compound, symmetry, case, functional, remark, result
TaN, P-6m2, "Zn migration by the vacancy mechanism, on N's site, paired with a vacancy of N", optB86b-vdW on r²SCAN geometries, not checked against measurements; may not be converged with the cell's size, solute–vacancy binding energy (positive = attractive) 0.81 eV
amorphous In2O3, -, "O atom (bonded to 3 In; 3.56 Å from the defect) at an O vacancy with one H 2.5 Å away (charge -1; as H on metal; the missing O was bonded to 3 In; the metals nearest to the vacant site are In at 1.7 Å, In at 2.0 Å, In at 2.5 Å, In at 3.3 Å and In at 4.0 Å)", r2SCAN meta-GGA, "not checked against measurements; a learned potential made the glass; it may ionize in a larger cell; metals trap two of the electrons, and in HSE06 such forms are almost never as stable as charge +1; without the cell's charged background, about 0.2 eV higher per unit of positive charge; with the core hole its sign may differ", initial-state O 1s core-level shift (CLS) from the mean O binding energy in the defect-free film -0.29 eV; initial-state O 1s core-level binding energy shift relative to the same atom in the defect-free structure -0.18 eV
Rh(111) with no preadsorbed species, -, "band of the C-H stretch of CH bonded to two C and Ru (5 modes per cell) at the reacting site after the step RuCp2 → Ru(C5H5)* + C5H5*, supercell cross-section 1.0 nm²", DFT (PBEsol), such values missed their lab check in r2SCAN+rVV10; the product may have lower forms, intensity-weighted harmonic frequency ΣI_iω_i/ΣI_i 3166 1/cm
4H-silicon carbide, P63mc, "substitutional As on the Si site adjacent to substitutional vanadium on the Si site, Si(h) and Si(k) sites, total magnetization 0 μ_B (q = +2) and 1 μ_B (q = +1)", r2SCAN meta-GGA, the pair isn't bound at some charges; such values missed their lab check, luminescence band width at 0 K for capture of an electron by the defect with charge +2 0.37 eV
"MgZnO2:W (space group Pmc2₁) with W substituting 6.25% of Zn, [W_Zn] = 1.3×10²¹ cm⁻³", -, "ordered alloy, periodic array of neutral dopants, at the undoped r2SCAN lattice, site symmetry 1, no spin-orbit coupling", TASK on r²SCAN geometries, "not checked against measurements; another form is close in energy, and other methods may prefer it", "centroid of the second-lowest majority-spin W d band in the conduction band, measured from the valence band maximum 5.02 eV; onset of the second-lowest majority-spin W d-derived conduction-band level above the VBM 4.93 eV; E_top of the second-lowest majority-spin W d conduction-band level − E_VBM 5.24 eV; occupation of the second-lowest majority-spin W d level in the CB 0.0 %; on-site W contribution to the second-lowest majority-channel W d state in the conduction band 58 %"
abstraction reaction OH + Rh(Me-amd)(CO)2 → H2O + Rh(CH3NC(CH2)NCH3)(CO)2 (gas phase), -, "Me-amd: N,N'-dimethylacetamidinate", transition-state theory with Eckart tunneling on ωB97M-V//ωB97X-D3(BJ), "not checked against measurements; overstated, as the saddle lies below the reactants", log10(k∞/k_coll) at 100 °C -1.5; log10(k∞/k_coll) at 200 °C -2.3; log10(k∞/k_coll) at 300 °C -2.8
an extra Ga atom in amorphous TiO2, -, "charge +3, mean over cells", PBEsol on r²SCAN geometries, not checked against measurements; a learned potential made the glass; a lower path may be missing, migration barrier over 10 Å from the lowest-energy site 1.96 eV
"molybdenum (110) (clean starting surface, added chlorine coverage 4.8 nm⁻²)", -, "recoil ejection of Cl from the surface, one trajectory with 4.749 eV imparted along the outward normal to Cl lying 0.01 Å below the uppermost atom and held to the surface by 3 Cl-Mo bonds, 0.84 nm² surface cell at 0 K", r²SCAN molecular dynamics, -, potential energy change ΔV at 10.28 fs along the trajectory 0.63 eV; potential energy change ΔV at 22.4 fs along the trajectory 1.68 eV; potential energy change ΔV at 36.72 fs along the trajectory 2.58 eV; potential energy change ΔV at 50.86 fs along the trajectory 3.14 eV; potential energy change ΔV at 71.02 fs along the trajectory 3.59 eV; potential energy change ΔV at 94.45 fs along the trajectory 3.81 eV
the reaction SiH2Cl2* → SiHCl2* + H* on Si-terminated PtSi(011) (axes b < a < c) precovered with 6.3 Cl per nm², -, 1.58 nm² cell, harmonic transition-state theory on RPBE//rev-vdW-DF2, the surface itself rearranges, "log10 of the backward rate constant in site⁻¹ s⁻¹ at 300 °C and unit coverages 7.5; log10 of the reactive sticking coefficient at 300 °C, neglecting site blocking by the layer -22.5"
protonolysis reaction MoCl3F3(g) + HCl(g) → MoCl4F2(g) + HF(g), -, -, transition-state theory with Eckart tunneling on PBE0-D3(BJ)//ωB97X-D3(BJ), the same calculation in ωB97M-V missed its lab check on rates, log10 k_HPL at 100 °C (k in cm³/molecule/s) -24.6; log10 k_HPL at 200 °C (k in cm³/molecule/s) -22.3; log10 k_HPL at 300 °C (k in cm³/molecule/s) -20.7; log10 k_HPL at 400 °C (k in cm³/molecule/s) -19.6
SiO2 on (110)-oriented Si, -, "Si dangling bond (backed by three Si, a centre of the Pb family) with added Cl near the interface, d_int = 0.8 Å (in Si, from interface #2)", r2SCAN meta-GGA, "one site in one model; the site was built around H, so may be tight; a lower structure may be missing; not checked against measurements", "chlorine binding energy (positive when bound, relative to the free atom) for a charge-conserving reaction at q = 0 3.05 eV; binding energy referenced to a single Cl atom in vacuum (p-type limit with EF at the Si VBM, positive for exothermic binding) 3.05 eV; binding energy relative to an isolated Cl atom with the Fermi level at Si midgap (positive = bound) 3.05 eV; BE relative to gas-phase atomic Cl (EC − EF = 0 in Si, positive = favorable binding) 3.05 eV"
amorphous Ga-Zn mixed oxide with a molar Ga-to-Zn ratio of 2:1, -, "O atom (neighbours Ga at 1.89 Å (which has 4 O), Ga at 1.92 Å (4 O), Ga at 1.94 Å (4 O); 2.19 Å from the defect) at an O vacancy (charge +2; the missing O was bonded to 3 Ga; nearest metals Ga at 1.7 Å, Ga at 1.9 Å, Ga at 2.5 Å, Ga at 3.3 Å and Zn at 3.3 Å)", r2SCAN meta-GGA, "not checked against measurements; a learned potential made the glass; includes a lasting rearrangement of the glass; without the cell's charged background, about 0.2 eV higher per unit of positive charge; with the core hole its sign may differ", initial-state O 1s core-level shift (CLS) from the mean O binding energy in the defect-free film 0.81 eV; initial-state O 1s core-level binding energy shift relative to the same atom in the defect-free structure 1.18 eV
amorphous In-Zn mixed oxide with a molar In-to-Zn ratio of 1:5, -, "Zn atom (bonded to 4 O; 2.72 Å from the defect) at interstitial H (charge +1; as a hydroxyl; nearest metals Zn at 2.3 Å, Zn at 2.3 Å, Zn at 2.6 Å, Zn at 2.6 Å and Zn at 2.7 Å)", r2SCAN meta-GGA, "not checked against measurements; a learned potential made the glass; without the cell's charged background, about 0.2 eV higher per unit of positive charge; with the core hole its sign may differ", initial-state Zn 1s core-level shift (CLS) from the mean Zn binding energy in the defect-free film 0.04 eV; initial-state Zn 1s core-level binding energy shift relative to the same atom in the defect-free structure -0.09 eV
amorphous Ga-Zn mixed oxide with a molar Ga-to-Zn ratio of 1:5, -, hydroxyl's O at interstitial H (charge +1), r2SCAN meta-GGA, such values missed their lab check; a learned potential made the glass; some sites include a lasting rearrangement of the glass, ¹⁷O C_Q magnitude (mean of 28 sites) 5.43 MHz; smallest absolute ¹⁷O NQCC (C_Q) of 28 oxygen sites 3.81 MHz; maximum magnitude of the ¹⁷O quadrupolar coupling constant C_Q over 28 sites 6.82 MHz; variability (1 SD) in the magnitude of the ¹⁷O QCC (C_Q) across 28 sites 1.01 MHz; average absolute ¹⁷O quadrupole coupling constant C_Q for the 5 sites where O is bonded to 1 Ga and 2 Zn 5.36 MHz; mean absolute value of C_Q(O-17) over the 19 sites bonded to 3 Zn 5.35 MHz
amorphous In-Zn mixed oxide with a molar In-to-Zn ratio of 2:1, -, "In atom (bonded to 5 O; to 6 O without the defect; 2.39 Å from the defect) at an O vacancy (charge +2; the missing O was bonded to 3 In; nearest metals In at 2.3 Å, In at 2.3 Å, In at 2.4 Å, Zn at 3.1 Å and In at 3.6 Å)", HSE06 on r²SCAN geometries, "such values missed their lab check, which had only other elements; a learned potential made the glass", ¹¹⁵In nuclear quadrupole coupling constant (C_Q) 273 MHz
diamond cubic Si, Fd-3m, "Al on Si's site next to interstitial C, net spin 0 μB at charge +1 and 1 μB at charge 0, in a metastable form at charge 0", HSE06 hybrid DFT, it has rearranged away from the named sites; the same atoms are lower as another defect; such values missed their lab check, luminescence band width at 0 K for capture of an electron by the defect with charge +1 0.09 eV; free-to-bound emission linewidth at 0 K (hole capture in charge state 0) 0.08 eV